Calculated properties

DFT-PBEsol gives orthorhombic WB4 (Immm, #71) (+0.75% isotropic strain within the (001) plane) (remark: without LO-TO splitting) a highest optical phonon frequency at Γ of 863 1/cm.
Stillinger-Weber (force field) gives tetragonal ordered Cd0.2Hg0.8Se (I-4m2, #119) a V/N of 28.1 Å³ per atom.
DFT (r2SCAN) gives orthorhombic AlNbO4 (Pbcn, #60) (-2.4% isotropic strain within the (001) plane) an electron effective mass m* of 1.20 m_e.
DFT-PBEsol predicts that orthorhombic CoAg2Cu (Ama2, #40) has an electronic density of states near the Fermi level (within about 0.2 eV) of 0.733 states/eV per atom, a DOS spin polarization near EF of -57.55 % and a largest local magnetic moment (spin contribution) of 1.541 μ_B.